Calculated properties

According to HSE06, a pair made of a Ga dopant on a Zr site and a La dopant on a Zr site in m-zirconium dioxide (charge -1, spin 1/2, about C1 symmetry, nucleus: Zr with 7 O at 2.03 to 2.37 Å, 2.14 Å from the atom with the most spin) (remark: this charge is never the stable one; the isotropic part is numerically unsure by about 3 MHz; the isotropic part lacks core polarization) has a ⁹¹Zr hyperfine interaction tensor eigenvalue closest to zero of 13.0 MHz, an intermediate-magnitude principal value of the ⁹¹Zr hyperfine tensor of 14.5 MHz and a largest-magnitude principal value of the ⁹¹Zr hyperfine tensor of 15.5 MHz.
At the HSE06 level, a pair made of a C dopant on an O site and a F dopant on an O site in HZO (Pc, #7) (polar orthorhombic phase, Hf and Zr in alternate (001) planes, charge -2, spin 1/2, on the O site with 1 Hf and 2 Zr at a mean 2.11 Å and the O site with 2 Hf and 2 Zr at a mean 2.19 Å, about C1 symmetry, nucleus: Zr with 6 O at 2.11 to 2.43 Å and 1 F at 2.14 Å, with the most spin) (remark: hardly checked against measurements for such a metal; much of the isotropic part may be the PAW potential's error; the isotropic part is numerically unsure by about 3 MHz; the orbital term is left out, and may be large; the isotropic part lacks core polarization) shows a ⁹¹Zr hyperfine interaction tensor eigenvalue closest to zero of 56.2 MHz, an intermediate-magnitude principal value of the ⁹¹Zr hyperfine tensor of 83.0 MHz and a largest-magnitude principal value of the ⁹¹Zr hyperfine tensor of 105 MHz.